With LAK on r2SCAN geometries, we obtain for Sn-doped InAlP2 (P-4m2, 6.25% of In sites substituted, 6.8×10²⁰ cm⁻³) (ordered alloy phase, periodic dopants in the neutral charge state, undoped r2SCAN lattice vectors, spin-orbit effects omitted) (remark: not checked against measurements; its carriers are neither clearly free nor bound) an energy of the conduction-band valley on the Γ→Z line at 0.21 of its length relative to the CB minimum, undoped host of 0.137 eV, a change in the conduction valley energy at 0.21 of the Γ→Z path relative to the band edge due to doping of -0.003 eV and an Ec(R) − E_CBM in the undoped host of 0.323 eV.
With TASK on r2SCAN geometries, we obtain for InAlP2 (P-4m2) containing 1.4×10²¹ Mg atoms/cm³ in place of 12.5% of the Al atoms (ordered alloy phase, periodic dopants in the neutral charge state, undoped r2SCAN lattice vectors, spin-orbit effects omitted) (remark: not checked against measurements) an energy of the conduction-band valley on the Γ→Z line at 0.21 of its length relative to the CB minimum, undoped host of 0.108 eV, a change in the conduction valley energy at 0.21 of the Γ→Z path relative to the band edge due to doping of 0.019 eV, an Ec(R) − E_CBM in the undoped host of 0.102 eV and a Δ energy of the R conduction valley above the CBM, doped vs. undoped of -0.021 eV.